Calculated properties

r2SCAN with hybrid band edges gives amorphous LaTaO4 on Si (remark: a learned potential made the glass; this method failed its lab check) an electron barrier height of 1.59 eV and a hole barrier height of 3.091 eV.